DFT results

GaAs [F-43m], interstitial Zn at the As core of the Lomer edge dislocation, Burgers vector 1/2⟨110⟩, line along ⟨110⟩, glide plane (001), core structure: 5/7 ring, one defect per 16.0 Å of line by r²SCAN (remark: the crystal between the cell's cores is strongly sheared) → distance from Zn to its nearest atom (at the core, charge 0) 2.40 Å, Löwdin charge of Zn (at the core, charge 0) 1.21 e, distance of its best site from the core's centre (charge 0) 3.6 Å, excess Voronoi volume of its best site in the clean core (charge 0) 11.6 %
single extra Zn atom in B- and P-containing silicate glass (BPSG) with 3 B and 2 P per 14 Si, charge +2, mean over cells' lowest sites by r²SCAN (remark: this method missed its lab check; the glass is a bond-switching model) → distance from Zn to its nearest atom 1.87 Å